DFT results

With rev-vdW-DF2, we obtain for Sn4Ge10SiC in P1 (remark: doubtful: it includes the strain energy of another functional's geometry) an E_form of 0.2 eV per atom.